Calculated properties

P21/c HfO2 with 3.12% of the cations replaced by Ca and 6.25% by Nb, zero external stress, random alloy modelled by one Hf29Nb2CaO64 SQS by r²SCAN+rVV10 => effective number of nearest neighbors of Nb 6.6, mean bond length around Nb 2.046 Å, effective number of nearest neighbors of Hf 6.7, mean bond length around Hf 2.125 Å, effective number of nearest neighbors of Ca 6.8, mean bond length around Ca 2.282 Å
perovskite polymorph of NaNbO3, stress-free, space group Cc by r²SCAN+rVV10 (remark: not checked against measurements; functionals give different space groups) => effective number of neighbours coordinating niobium 5.4, maximum Nb displacement from the ideal position 0.22 Å, maximum O displacement from the ideal position 0.40 Å
SrTiO3 (perovskite, 4 f.u.) with 1 Ga-for-Ti and 1 Nb-for-Ti substitutions, most stable of the configurations tested, unstressed, P4 space group by r²SCAN+rVV10 (remark: not checked against measurements) => effective number of neighbours coordinating niobium 6, maximum Nb displacement from the ideal position 0.01 Å, mean bond distance around Ga 1.975 Å, shortest nearest-neighbour bond length at Ga sites 1.966 Å, effective number of neighbours coordinating gallium 6, maximum Ga displacement from the ideal position 0.00 Å
monoclinic (P21/c) Hf0.5Zr0.5O2 with Sc on 12.5% of the cation sites and Nb on 12.5% of the cation sites, stress-free, one quasi-random Hf12Zr12Sc4Nb4O64 cell by r²SCAN+rVV10 => effective number of nearest neighbors of Nb 6.5, mean bond length around Nb 2.040 Å, effective number of nearest neighbors of O 3.4, mean bond length around O 2.119 Å